Relaxed structures from a DFT study of a Si dangling bond (backed by two Si and one O) near the interface of SiO2 on Si0.75Ge0.25(001) strained to Si

They can include metastable forms and reference structures, such as a clean host or a free molecule. Learned potentials proposed many of the starting structures, and made any amorphous part.

A reaction's end (FGe20H5O69Si113, charge +1, net moment 1 μB), relaxed in r2SCAN:
208
Lattice="10.8886 0 0 0 10.8886 0 0.5327 0.1803 30.2467" pbc="T T T"
O 2.846 8.081 0.083
O 8.268 2.69 0.243
Si 4.194 8.928 0.34
Si 4.322 4.078 0.636
Si 1.636 7.038 0.59
Si 7.531 7.369 0.729
Si 1.296 1.454 0.754
Si 7.206 1.535 0.767
Si 9.381 3.776 0.805
Si 9.199 9.146 0.752
F 3.616 10.366 1.08
Si 2.784 5.393 1.876
Si 5.644 2.769 2.046
Si 8.324 5.522 1.966
Si 5.654 8.091 1.959
Si 0.12 8.206 1.969
Si 8.285 10.854 2.104
Si 10.875 2.684 2.198
Si 2.575 0.336 2.307
Si 4.19 6.748 3.276
Si 1.468 4.098 3.367
Si 6.977 4.153 3.39
Si 9.694 6.819 3.381
Si 1.441 9.517 3.419
Si 6.828 9.57 3.4
Si 9.597 1.283 3.529
Si 4.216 1.513 3.463
Si 2.89 8.163 4.692
Si 8.275 8.199 4.712
Si 2.836 2.832 4.809
Si 8.292 2.767 4.786
Ge 0.115 5.44 4.799
Ge 5.529 5.442 4.767
Ge 5.495 10.913 4.822
Ge 0.097 10.842 4.88
Ge 1.499 1.407 6.196
Ge 6.924 1.422 6.198
Si 4.183 4.123 6.223
Si 9.639 4.068 6.198
Ge 1.529 6.845 6.164
Ge 6.936 6.849 6.159
Si 4.147 9.507 6.177
Si 9.581 9.485 6.214
Si 8.288 5.439 7.543
Si 10.992 2.741 7.588
Si 5.538 2.765 7.579
Si 2.858 5.478 7.596
Si 5.54 8.201 7.554
Si 10.99 8.169 7.553
Si 2.832 10.881 7.563
Si 8.28 10.9 7.574
Si 4.175 1.389 8.899
Si 9.625 1.381 8.947
Si 1.5 4.079 8.923
Si 6.938 4.095 8.926
Si 9.642 6.798 8.901
Si 1.462 9.526 8.915
Si 6.906 9.545 8.92
Si 4.199 6.854 8.951
Si 8.288 8.17 10.241
Si 2.871 2.747 10.296
Si 8.287 2.758 10.319
Ge 5.564 5.449 10.32
Ge 10.991 5.413 10.297
Si 2.839 8.219 10.307
Ge 5.513 10.918 10.296
Ge 10.984 10.872 10.324
Ge 1.525 1.381 11.707
Ge 6.881 1.425 11.725
Si 4.209 4.076 11.718
Si 9.647 4.072 11.731
Ge 1.505 6.8 11.695
Ge 6.972 6.84 11.721
Si 9.586 9.479 11.669
Si 4.155 9.58 11.713
Si 10.927 8.107 13.028
Si 5.549 8.243 13.019
Si 8.213 10.831 13.005
Si 11.03 2.727 13.074
Si 2.901 5.44 13.09
Si 8.328 5.439 13.122
Si 5.53 2.791 13.183
Si 2.85 10.915 13.162
Si 9.595 1.293 14.27
Si 1.411 9.433 14.332
Si 1.547 4.065 14.431
Si 4.262 6.891 14.391
Si 6.873 9.535 14.448
Si 6.971 4.141 14.528
Si 9.644 6.804 14.523
Si 4.181 1.428 14.58
Si 10.893 10.759 15.6
Si 8.37 2.657 15.725
Si 2.798 8.164 15.715
Ge 11.083 5.413 15.846
Si 8.274 8.232 15.819
Ge 5.766 5.749 15.861
Ge 5.572 10.924 15.922
Si 3.027 2.985 15.959
O 1.08 0.91 16.275
Si 10.077 3.612 17.01
Si 4.205 4.612 17.102
Si 1.811 6.583 17.142
Si 3.946 9.62 17.105
Si 9.42 9.767 17.119
Si 7.292 1.165 17.17
Si 0.821 2.001 17.448
O 2.325 2.626 17.457
Ge 6.939 7.19 17.506
O 3.023 5.614 17.667
O 8.364 10.911 17.666
H 3.016 10.543 17.812
O 5.01 3.985 18.368
H 9.651 3.971 18.374
O 9.99 8.976 18.44
O 6.791 2.012 18.47
O 1.107 7.234 18.455
Si 5.336 8.573 18.612
O 0.348 1.169 18.752
Si 6.314 3.414 19.124
O 7.544 4.48 19.148
O 9.593 6.419 19.183
Si 10.629 7.679 19.185
Si 8.012 6.032 19.375
O 5.93 9.865 19.456
O 4.754 7.535 19.751
Si 10.932 1.217 20.335
O 5.847 3.124 20.627
O 9.334 1.15 20.657
O 11.027 8.132 20.684
O 0.662 2.599 20.87
O 4.652 0.797 21.032
O 7.749 6.341 20.961
Si 5.639 10.413 20.959
O 0.71 10.772 20.987
O 3.252 2.972 21.228
Si 4.56 7.67 21.359
Si 4.71 2.355 21.473
O 1.582 4.964 21.62
Si 10.937 9.439 21.634
O 7.044 10.89 21.573
O 3.037 7.261 21.71
Si 8.601 0.267 21.812
Si 1.771 3.342 21.771
O 4.932 9.197 21.777
O 9.361 9.729 21.902
O 5.513 6.664 22.181
Si 7.012 6.115 22.39
Si 2.342 6.058 22.535
O 6.999 4.558 22.858
O 5.193 2.552 23.012
O 0.795 9.149 23.03
O 8.758 1.055 23.209
O 1.507 2.815 23.275
O 3.486 5.219 23.323
O 7.686 6.98 23.584
O 1.384 6.673 23.675
Si 6.209 3.518 23.827
H 1.985 3.212 24.009
Si 0.675 8.028 24.181
O 10.036 7.662 24.456
Si 8.095 1.223 24.661
O 7.204 2.572 24.679
O 5.367 4.394 24.905
Si 3.939 5.135 24.859
Si 8.58 7.207 24.907
O 7.196 10.784 24.995
O 4.065 6.611 25.502
O 1.327 8.581 25.539
O 2.787 4.226 25.562
O 9.308 1.412 25.719
O 8.656 5.812 25.746
O 8.007 8.392 25.863
O 5.491 8.839 25.995
H 2.847 10.565 25.983
Si 6.938 9.587 26.063
O 0.726 2.738 26.301
Si 4.561 7.66 26.63
Si 2.164 9.434 26.619
Si 10.142 2.252 26.807
Si 2.003 3.583 26.812
O 9.321 3.603 27.18
Si 8.913 5.175 27.206
O 3.269 8.409 27.265
O 7.073 10.338 27.507
O 3.017 2.587 27.59
O 5.248 4.052 27.688
O 5.354 6.771 27.749
O 1.583 4.793 27.793
O 1.159 10.011 27.759
O 10.117 6.023 27.926
O 10.383 1.239 28.06
O 5.231 1.351 28.08
O 7.551 5.308 28.068
Si 4.459 2.761 28.29
Si 5.966 5.378 28.319
Si 6.197 0.175 28.643
Si 0.522 5.515 28.764
Si 11.128 10.872 28.762
O 5.302 9.847 29.283
O 1.314 6.705 29.53
O 10.057 9.877 29.473
H 7.708 7.316 29.556
O 7.149 0.87 29.742
O 10.865 4.419 29.815
O 4.234 3.105 29.868
O 5.686 5.321 29.928
O 1.178 0.557 29.962

A reaction's end (FGe20H5O69Si113, charge +1, net moment 1 μB), relaxed in r2SCAN:
208
Lattice="10.8886 0 0 0 10.8886 0 0.5327 0.1803 30.2467" pbc="T T T"
O 8.238 2.73 0.19
O 2.795 8.177 0.168
Si 4.35 4.114 0.638
Si 9.054 4.068 0.553
Si 1.627 7.089 0.594
Si 3.907 9.308 0.64
Si 1.472 1.297 0.668
Si 7.387 7.528 0.699
Si 9.17 9.168 0.73
Si 7.196 1.555 0.765
F 10.076 3.567 1.811
Si 2.825 5.431 1.868
Si 8.127 5.676 1.938
Si 5.634 2.754 2.046
Si 0.083 8.199 1.963
Si 5.561 8.258 1.965
Si 2.843 10.893 2.038
Si 8.321 10.886 2.095
Si 0.418 2.371 2.402
Si 4.23 6.777 3.276
Si 9.702 6.767 3.337
Si 4.25 1.368 3.373
Si 1.665 4.056 3.43
Si 6.974 4.137 3.375
Si 1.472 9.503 3.375
Si 6.898 9.558 3.422
Si 9.671 1.214 3.567
Ge 0.153 5.374 4.748
Si 2.894 8.147 4.68
Si 8.328 8.158 4.71
Si 2.979 2.721 4.814
Si 8.355 2.767 4.752
Ge 5.549 5.434 4.763
Ge 5.556 10.889 4.824
Ge 0.164 10.759 4.904
Ge 1.551 6.801 6.137
Ge 1.551 1.368 6.19
Ge 6.983 1.408 6.175
Si 9.685 4.044 6.19
Si 4.261 4.068 6.228
Ge 6.971 6.825 6.156
Si 9.628 9.429 6.228
Si 4.18 9.481 6.161
Si 8.331 5.417 7.535
Si 5.567 8.174 7.543
Si 0.147 2.706 7.573
Si 5.617 2.74 7.59
Si 2.889 5.426 7.565
Si 0.147 8.118 7.559
Si 2.88 10.85 7.564
Si 8.321 10.869 7.56
Si 9.666 1.348 8.936
Si 4.225 1.363 8.89
Si 1.535 4.047 8.914
Si 6.997 4.072 8.935
Si 4.228 6.814 8.929
Si 9.679 6.766 8.906
Si 1.508 9.49 8.91
Si 6.937 9.521 8.908
Si 8.319 8.147 10.232
Si 2.912 2.72 10.284
Si 8.337 2.727 10.321
Ge 5.598 5.423 10.309
Ge 11.028 5.379 10.296
Si 2.877 8.18 10.3
Ge 11.024 10.84 10.313
Ge 5.551 10.89 10.293
Ge 1.561 1.354 11.696
Ge 6.915 1.401 11.722
Si 9.686 4.043 11.735
Si 4.242 4.052 11.709
Ge 1.536 6.773 11.694
Ge 7 6.819 11.713
Si 9.617 9.456 11.659
Si 4.189 9.55 11.705
Si 10.955 8.085 13.021
Si 5.579 8.22 13.016
Si 8.246 10.807 13
Si 11.069 2.699 13.072
Si 2.933 5.413 13.086
Si 8.356 5.416 13.114
Si 5.558 2.768 13.177
Si 2.881 10.888 13.154
Si 9.626 1.272 14.265
Si 1.435 9.414 14.327
Si 1.579 4.041 14.431
Si 4.287 6.87 14.387
Si 6.902 9.515 14.443
Si 6.995 4.122 14.521
Si 9.666 6.786 14.517
Si 4.205 1.409 14.576
Si 10.916 10.737 15.6
Si 8.396 2.638 15.713
Si 2.821 8.144 15.71
Ge 11.109 5.398 15.834
Si 8.292 8.209 15.819
Ge 5.786 5.727 15.859
Ge 5.6 10.907 15.915
Si 3.046 2.958 15.969
O 1.094 0.885 16.291
Si 10.096 3.604 16.997
Si 4.224 4.591 17.103
Si 1.831 6.565 17.14
Si 3.966 9.61 17.092
Si 9.438 9.748 17.113
Si 7.316 1.152 17.165
Si 0.827 1.988 17.452
O 2.336 2.604 17.465
Ge 6.947 7.178 17.508
O 3.043 5.596 17.665
O 8.385 10.895 17.663
H 3.034 10.538 17.79
O 5.034 3.974 18.371
H 9.662 3.969 18.358
O 10.01 8.961 18.435
O 6.82 2.006 18.462
O 1.121 7.211 18.453
Si 5.341 8.567 18.612
O 11.204 1.173 18.755
Si 6.341 3.404 19.123
O 7.567 4.474 19.156
O 9.605 6.41 19.193
Si 10.646 7.665 19.184
Si 8.022 6.029 19.378
O 5.93 9.862 19.456
O 4.74 7.539 19.751
Si 10.923 1.227 20.344
O 5.874 3.111 20.626
O 9.333 1.177 20.713
O 11.046 8.129 20.68
O 0.678 2.605 20.857
O 4.647 0.804 21.028
O 7.738 6.356 20.956
Si 5.632 10.417 20.955
O 0.704 10.775 20.979
O 3.268 2.995 21.209
Si 4.542 7.68 21.358
Si 4.719 2.362 21.464
O 1.585 4.972 21.6
Si 10.932 9.44 21.621
O 7.035 10.893 21.574
O 3.017 7.283 21.716
Si 8.59 0.256 21.834
Si 1.785 3.353 21.754
O 4.918 9.206 21.774
O 9.352 9.717 21.872
O 5.496 6.674 22.179
Si 7.002 6.143 22.388
Si 2.311 6.077 22.529
O 6.996 4.589 22.867
O 5.191 2.571 23.005
O 0.776 9.166 23.027
O 8.722 0.978 23.27
O 1.524 2.821 23.257
O 3.457 5.259 23.335
O 1.307 6.674 23.64
O 7.673 7.034 23.567
Si 6.2 3.541 23.823
H 1.999 3.214 23.994
Si 0.649 8.045 24.176
O 10.004 7.737 24.501
Si 8.058 1.229 24.708
O 7.198 2.597 24.673
O 5.347 4.411 24.895
Si 3.913 5.14 24.867
Si 8.541 7.262 24.908
O 7.135 10.837 25.137
O 2.763 4.205 25.539
O 1.361 8.567 25.514
O 4.005 6.589 25.564
O 9.28 1.443 25.749
O 8.614 5.844 25.714
O 7.942 8.415 25.889
O 5.418 8.829 25.944
H 2.848 10.572 25.986
Si 6.848 9.586 26.132
O 0.722 2.727 26.318
Si 2.151 9.443 26.61
Si 4.521 7.669 26.652
Si 10.128 2.278 26.824
Si 1.996 3.584 26.807
O 9.338 3.658 27.176
Si 8.919 5.228 27.169
O 3.24 8.427 27.299
O 3.03 2.62 27.594
O 6.871 10.213 27.64
O 5.238 4.145 27.677
O 1.095 10.029 27.696
O 1.574 4.803 27.781
O 10.14 6.105 27.838
O 5.376 6.83 27.765
O 5.302 1.47 28.045
O 10.349 1.27 28.085
O 7.583 5.355 28.079
Si 4.476 2.837 28.276
Si 5.989 5.44 28.329
Si 6.101 0.233 28.729
Si 0.525 5.592 28.703
Si 11.085 10.865 28.735
O 10.017 9.861 29.435
O 1.34 6.734 29.506
H 7.644 7.397 29.524
O 5.056 10.187 29.543
O 7.187 0.89 29.731
O 10.762 4.518 29.745
O 1.137 0.501 29.948
O 4.24 3.169 29.855
O 5.752 5.338 29.941

A reaction's end (FGe20H5O69Si113, charge +1, net moment 1 μB), relaxed in r2SCAN:
208
Lattice="10.8886 0 0 0 10.8886 0 0.5327 0.1803 30.2467" pbc="T T T"
O 2.859 8.214 0.149
O 8.405 2.701 0.155
Si 9.896 3.327 0.282
Si 1.662 7.149 0.545
Si 4.335 4.111 0.637
Si 4.044 9.249 0.62
Si 7.296 1.589 0.698
Si 7.533 7.372 0.755
Si 9.203 9.12 0.771
Si 1.296 0.961 0.997
Si 2.812 5.464 1.831
Si 5.662 8.171 1.949
Si 5.721 2.797 1.992
Si 0.136 8.21 1.987
Si 8.33 5.621 2.094
Si 3.024 10.821 2.059
Si 8.307 10.877 2.068
Si 0.148 2.632 2.156
Si 4.301 1.452 3.35
Si 1.553 4.126 3.328
Si 4.231 6.79 3.256
Si 7.02 4.163 3.379
Si 9.739 6.859 3.438
Si 1.489 9.545 3.386
Si 6.892 9.57 3.41
Si 9.638 1.298 3.483
Si 2.913 2.786 4.715
Ge 5.554 5.461 4.746
Si 2.92 8.178 4.683
Ge 5.558 0.037 4.808
Si 8.346 2.788 4.763
Ge 0.167 5.429 4.786
Si 8.332 8.24 4.75
Ge 0.15 10.865 4.843
Ge 6.971 6.859 6.145
Ge 1.555 1.423 6.158
Ge 6.986 1.428 6.18
Si 4.223 4.099 6.173
Si 9.686 4.075 6.19
Ge 1.574 6.845 6.153
Si 4.192 9.521 6.157
Si 9.645 9.522 6.22
Si 8.325 5.447 7.528
Si 0.148 8.175 7.542
Si 5.574 8.206 7.541
Si 2.872 10.89 7.541
Si 0.153 2.743 7.568
Si 5.586 2.77 7.553
Si 2.902 5.46 7.565
Si 8.328 10.916 7.576
Si 4.217 1.396 8.877
Si 9.671 1.393 8.942
Si 1.536 4.085 8.908
Si 6.975 4.1 8.912
Si 4.234 6.847 8.929
Si 9.675 6.808 8.887
Si 1.506 9.531 8.901
Si 6.942 9.552 8.906
Si 8.317 8.174 10.23
Si 2.907 2.751 10.278
Si 8.322 2.764 10.31
Ge 5.596 5.449 10.307
Ge 11.021 5.418 10.283
Si 2.872 8.213 10.29
Ge 5.545 10.921 10.282
Ge 11.019 10.87 10.313
Ge 1.557 1.382 11.692
Ge 6.91 1.427 11.714
Si 4.238 4.078 11.707
Si 9.674 4.079 11.722
Ge 1.531 6.803 11.686
Ge 6.998 6.843 11.712
Si 9.614 9.481 11.659
Si 4.185 9.578 11.697
Si 10.948 8.107 13.021
Si 5.571 8.242 13.011
Si 8.237 10.829 12.998
Si 11.055 2.725 13.061
Si 2.924 5.439 13.081
Si 8.35 5.44 13.114
Si 2.875 10.912 13.149
Si 5.553 2.788 13.174
Si 9.617 1.294 14.262
Si 1.43 9.436 14.323
Si 1.567 4.062 14.422
Si 4.279 6.892 14.385
Si 6.894 9.531 14.443
Si 6.99 4.14 14.518
Si 9.659 6.806 14.519
Si 4.199 1.426 14.574
Si 10.905 10.753 15.597
Si 8.385 2.654 15.717
Si 2.808 8.161 15.71
Ge 11.098 5.409 15.834
Si 8.278 8.22 15.823
Ge 5.777 5.741 15.853
Ge 5.589 10.918 15.916
Si 3.034 2.975 15.959
O 1.084 0.9 16.288
Si 10.087 3.614 17.003
Si 4.212 4.607 17.094
Si 1.816 6.578 17.14
Si 3.958 9.618 17.098
Si 9.428 9.757 17.114
Si 7.305 1.162 17.166
Si 0.822 1.997 17.455
O 2.328 2.621 17.456
Ge 6.939 7.175 17.515
O 3.034 5.613 17.659
O 8.378 10.908 17.661
H 3.028 10.546 17.799
O 5.021 3.982 18.358
H 9.654 3.987 18.361
O 9.996 8.966 18.435
O 6.799 2.007 18.464
O 1.1 7.212 18.456
Si 5.326 8.556 18.613
O 0.332 1.172 18.759
Si 6.315 3.403 19.125
O 7.547 4.466 19.167
O 9.581 6.415 19.208
Si 10.626 7.668 19.189
Si 8.002 6.02 19.4
O 5.928 9.842 19.459
O 4.723 7.526 19.75
Si 10.901 1.212 20.341
O 5.824 3.109 20.62
O 9.303 1.142 20.664
O 11.023 8.129 20.686
O 0.626 2.591 20.884
O 4.622 0.785 20.999
O 7.723 6.322 20.986
Si 5.611 10.402 20.953
O 0.68 10.767 20.993
O 3.219 2.957 21.21
Si 4.523 7.664 21.359
Si 4.678 2.339 21.454
O 1.558 4.951 21.603
Si 10.907 9.432 21.637
O 7.007 10.883 21.581
O 3.003 7.25 21.718
Si 8.567 0.253 21.816
Si 1.745 3.333 21.771
O 4.891 9.193 21.77
O 9.326 9.713 21.887
O 5.476 6.664 22.186
Si 6.971 6.112 22.413
Si 2.296 6.047 22.533
O 6.927 4.56 22.894
O 5.147 2.526 22.995
O 0.747 9.147 23.043
O 8.717 1.025 23.222
O 1.487 2.812 23.279
O 3.418 5.206 23.351
O 1.299 6.653 23.641
O 7.646 6.984 23.604
Si 6.136 3.496 23.836
H 1.917 3.237 24.025
Si 0.629 8.013 24.183
O 9.99 7.678 24.498
Si 8.068 1.231 24.675
O 7.141 2.553 24.676
O 5.264 4.323 24.926
Si 3.873 5.13 24.889
Si 8.536 7.196 24.934
O 7.214 10.787 25.089
O 4.07 6.61 25.493
O 1.337 8.527 25.527
O 2.681 4.324 25.647
O 9.292 1.503 25.691
O 8.617 5.77 25.728
O 7.961 8.361 25.922
O 5.457 8.84 25.931
H 2.829 10.539 25.952
Si 6.898 9.571 26.114
O 0.708 2.75 26.38
Si 4.567 7.662 26.613
Si 2.172 9.396 26.595
Si 10.125 2.239 26.843
Si 1.946 3.639 26.908
Si 8.918 5.185 27.205
O 9.339 3.609 27.284
O 3.281 8.399 27.263
O 3.001 2.643 27.621
O 6.919 10.251 27.599
O 5.221 4.119 27.711
O 5.394 6.811 27.732
O 1.168 9.945 27.743
O 10.128 6.113 27.816
O 1.51 4.803 27.947
O 10.311 1.069 27.973
O 5.256 1.45 28.061
O 7.567 5.327 28.081
Si 4.443 2.823 28.308
Si 5.982 5.424 28.328
Si 6.154 0.259 28.699
Si 11.11 10.776 28.727
Si 11.379 5.739 28.778
F 11.336 2.818 29.39
O 1.386 6.937 29.407
O 10.066 9.792 29.474
O 7.246 0.976 29.648
H 7.774 7.278 29.576
O 5.181 10.171 29.553
O 4.187 3.136 29.898
O 5.703 5.351 29.934
O 1.2 0.432 29.955
O 10.654 5.043 30.073

A reaction's end (FGe20H5O69Si113, charge +1, net moment 1 μB), relaxed in r2SCAN:
208
Lattice="10.8886 0 0 0 10.8886 0 0.5327 0.1803 30.2467" pbc="T T T"
O 2.819 8.209 0.149
O 8.32 2.716 0.25
Si 4.431 4.089 0.585
Si 1.666 7.103 0.567
Si 3.945 9.333 0.594
Si 1.203 1.285 0.736
Si 7.446 7.384 0.75
Si 9.145 9.101 0.736
Si 7.253 1.563 0.755
Si 9.416 3.805 0.828
Si 2.823 5.398 1.806
Si 2.838 0.07 1.93
Si 5.575 8.213 1.931
Si 8.301 5.538 1.978
Si 0.101 8.202 1.955
Si 5.686 2.771 2.053
Si 8.296 10.848 2.095
Si 10.89 2.633 2.203
Si 4.194 6.774 3.228
Si 4.214 1.413 3.312
Si 1.503 4.08 3.298
Si 1.471 9.576 3.306
Si 6.988 4.158 3.397
Si 9.701 6.814 3.367
Si 6.848 9.554 3.398
Si 9.588 1.283 3.53
Si 2.867 8.183 4.635
Si 2.87 2.766 4.705
Ge 5.522 5.462 4.741
Si 8.296 8.193 4.711
Ge 5.504 0.03 4.783
Si 8.293 2.767 4.798
Ge 0.143 5.417 4.753
Ge 0.126 10.826 4.835
Ge 1.517 1.4 6.141
Si 4.185 4.087 6.145
Ge 1.532 6.846 6.115
Ge 6.94 6.844 6.138
Si 4.152 9.504 6.125
Ge 6.917 1.412 6.178
Si 9.665 4.068 6.173
Si 9.61 9.485 6.182
Si 8.302 5.436 7.524
Si 2.864 5.457 7.54
Si 5.539 8.2 7.529
Si 11.003 8.159 7.534
Si 2.843 10.876 7.531
Si 8.289 10.892 7.55
Si 11.013 2.73 7.561
Si 5.538 2.767 7.557
Si 4.178 1.386 8.87
Si 9.635 1.375 8.915
Si 1.512 4.076 8.89
Si 6.947 4.089 8.898
Si 4.202 6.835 8.906
Si 9.648 6.797 8.879
Si 1.476 9.519 8.885
Si 6.913 9.539 8.892
Si 8.291 8.166 10.229
Si 2.877 2.744 10.281
Si 8.295 2.75 10.302
Ge 5.571 5.445 10.299
Ge 11.001 5.409 10.279
Si 2.847 8.203 10.284
Ge 5.521 10.916 10.276
Ge 10.993 10.865 10.303
Si 9.593 9.477 11.649
Ge 1.528 1.375 11.685
Ge 6.886 1.421 11.707
Si 4.217 4.072 11.697
Si 9.653 4.068 11.708
Ge 1.511 6.794 11.679
Ge 6.974 6.835 11.703
Si 4.163 9.571 11.686
Si 10.933 8.107 13.018
Si 5.552 8.24 13.011
Si 8.219 10.826 12.996
Si 11.034 2.721 13.062
Si 2.909 5.434 13.081
Si 8.332 5.434 13.109
Si 2.855 10.908 13.145
Si 5.534 2.787 13.175
Si 9.599 1.292 14.259
Si 1.418 9.433 14.323
Si 1.552 4.058 14.417
Si 4.264 6.888 14.382
Si 6.878 9.53 14.439
Si 6.974 4.138 14.516
Si 9.646 6.802 14.509
Si 4.181 1.422 14.568
Si 10.893 10.754 15.597
Si 8.372 2.654 15.719
Si 2.803 8.162 15.713
Ge 11.088 5.412 15.831
Si 8.271 8.222 15.816
Ge 5.768 5.746 15.856
Ge 5.576 10.921 15.916
Si 3.023 2.976 15.959
O 1.068 0.904 16.288
Si 10.076 3.619 16.998
Si 4.206 4.605 17.096
Si 1.812 6.58 17.137
Si 3.955 9.616 17.105
Si 9.418 9.758 17.113
Si 7.294 1.164 17.169
Si 0.809 2.002 17.456
O 2.316 2.623 17.453
Ge 6.941 7.181 17.511
O 3.025 5.609 17.656
O 8.366 10.907 17.657
H 3.021 10.544 17.802
O 5.016 3.978 18.356
H 9.648 3.99 18.357
O 1.103 7.224 18.448
O 9.992 8.97 18.429
O 6.794 2.01 18.467
Si 5.344 8.572 18.62
O 11.2 1.191 18.761
Si 6.316 3.411 19.124
O 7.548 4.476 19.139
O 9.591 6.42 19.191
Si 10.631 7.677 19.187
Si 8.013 6.024 19.39
O 5.946 9.864 19.453
O 4.763 7.536 19.758
Si 10.927 1.237 20.355
O 5.844 3.134 20.625
O 9.337 1.184 20.718
O 11.038 8.141 20.678
O 0.682 2.613 20.869
O 4.656 0.804 21.001
O 7.747 6.32 20.973
Si 5.647 10.422 20.955
O 0.709 10.781 20.978
O 3.26 2.979 21.256
Si 4.566 7.68 21.369
Si 4.718 2.352 21.477
O 1.592 4.982 21.612
Si 10.939 9.448 21.631
O 7.045 10.905 21.576
O 3.038 7.284 21.712
Si 8.6 0.268 21.849
Si 1.776 3.362 21.785
O 4.937 9.21 21.773
O 9.36 9.727 21.884
O 5.522 6.68 22.192
Si 7.013 6.11 22.412
Si 2.335 6.083 22.537
O 6.982 4.556 22.882
O 5.224 2.513 23.008
O 0.797 9.171 23.026
O 8.743 0.994 23.277
O 1.489 2.849 23.287
O 3.484 5.255 23.325
O 7.706 6.975 23.592
O 1.354 6.694 23.658
Si 6.205 3.498 23.846
H 1.922 3.275 24.034
Si 0.674 8.058 24.188
O 10.028 7.732 24.48
Si 8.107 1.222 24.736
O 7.214 2.571 24.704
O 5.32 4.351 24.901
Si 3.916 5.137 24.867
Si 8.59 7.21 24.925
O 7.22 10.805 25.156
O 2.712 4.27 25.534
O 4.071 6.595 25.537
O 1.361 8.599 25.53
O 8.72 5.796 25.725
O 9.346 1.444 25.754
O 7.973 8.352 25.904
O 5.458 8.849 25.951
Si 6.914 9.553 26.147
H 2.827 10.596 26.077
O 0.791 2.686 26.408
Si 4.566 7.672 26.64
Si 2.157 9.431 26.662
Si 2.071 3.571 26.843
Si 10.182 2.241 26.874
O 9.38 3.614 27.226
Si 9 5.195 27.201
O 3.27 8.404 27.288
O 3.214 2.628 27.477
O 5.372 4.158 27.633
O 5.43 6.842 27.747
O 6.978 10.159 27.66
O 1.113 9.953 27.794
O 5.442 1.439 27.911
O 1.673 4.745 27.874
O 10.239 6.041 27.853
O 10.365 1.195 28.114
O 7.659 5.398 28.079
Si 4.642 2.815 28.193
Si 6.068 5.462 28.313
Si 6.188 0.229 28.691
Si 0.599 5.546 28.765
Si 11.033 10.767 28.791
O 9.918 9.756 29.413
O 1.392 6.765 29.48
O 5.112 10.21 29.506
H 7.706 7.33 29.562
O 7.23 0.929 29.709
O 4.524 3.069 29.797
F 2.104 2.572 29.892
O 10.864 4.546 29.864
O 5.783 5.375 29.922
O 0.976 0.325 30.117
